AlAs2In7Sb6 (Pm, no. 6) was studied in PET-MAD-S 1.6 (machine-learned potential), where its B_0 equals 47 GPa.

GaPRh5 (P4/mmm, no. 123) was studied in r2SCAN, where its B_0 equals 237 GPa.

Within PBEsol, Ba2Cu3NiSi2 (P3m1, no. 156) is found to have a B_0 of 69 GPa.

Within MACE-MPA-0 (machine-learned potential), Zr4MoCN4 (Imm2) is found to have a B_0 of 256 GPa.

Within GFN1-xTB (tight binding), Pd7Ge (Fm-3m) is found to have a B_0 of 136 GPa.

Within r2SCAN+D3(BJ), Pt4Se8TaTe2 (P3m1, no. 156) is found to have a B_0 of 41 GPa.

Cd4S3Se2Zn (R3m, no. 160) was studied in PET-OMAD-S (machine-learned potential), where its B_0 equals 58 GPa.

Au6SbTa (P4/mmm, no. 123) (in the unit cell of TaPd6Sb) was studied in HSE06, where its B_0 equals 320 GPa.

Within MACE-MPA-0 (machine-learned potential), Co2Ni5Sn (I4/mmm, no. 139) is found to have a B_0 of 183 GPa.

K2NbS4V (P-6m2, no. 187) was studied in LDA, where its B_0 equals 84 GPa.

Within PET-MAD-S 1.6 (machine-learned potential), CuNaS (P63/mmc, no. 194) is found to have a B_0 of 52 GPa.

AsHgKLi (R3m, no. 160) was studied in MACE-MPA-0 (machine-learned potential), where its B_0 equals 20 GPa.